Q: What does r2SCAN+rVV10 give for Fr2TlYBr6 (Fm-3m, #225)?
A: The electron band mass is 0.82 m_e.

Task: estimate the r2SCAN+rVV10 result for C12H16CdN2O8 (C2/m).
Answer: electron band mass 2.90 m_e

Task: estimate the r2SCAN+U result for La2NiScO6 (P21/c, #14).
Answer: electron band mass 1.10 m_e

Task: estimate the r2SCAN+U+rVV10 result for Tl2CaMnCl6 (R-3).
Answer: electron band mass 0.75 m_e

Task: estimate the r2SCAN meta-GGA result for Rb2Si2O5 (C2/c, #15).
Answer: electron band mass 0.48 m_e

Q: What does r2SCAN meta-GGA give for K2TlGa3F12 (R-3m)?
A: The electron band mass is 1.40 m_e.

Task: estimate the r2SCAN+rVV10 result for NaAgZrTe3 (P21/m, #11).
Answer: electron band mass 0.51 m_e

Q: What does r2SCAN+rVV10 give for SmDyNBrCl2 (C2/m, #12)?
A: The electron band mass is 1.70 m_e.

Q: What does r2SCAN meta-GGA give for Pr2NF3 (C2/m)?
A: The electron band mass is 2.60 m_e.

Task: estimate the r2SCAN meta-GGA result for Ca2AgNpO6 (C2/m, #12).
Answer: electron band mass 3.60 m_e

Q: What does r2SCAN meta-GGA give for LaCuZnAs2 (P3m1)?
A: The electron band mass is 0.36 m_e.

Task: estimate the r2SCAN+U result for CsMn3O6 (C2/m).
Answer: electron band mass 3.60 m_e